Computed values

According to PBEsol on HSE06 geometries, In on Hf's site next to Nb on Hf's site in monoclinic HfO2 [P21/c] (charge -1, spin 1/2, about C1 symmetry, nucleus: Hf with 7 O at 2.03 to 2.25 Å, 3.42 Å from the atom with the most spin) has a net spin on the atom (in its Voronoi cell) of 0.011 electrons.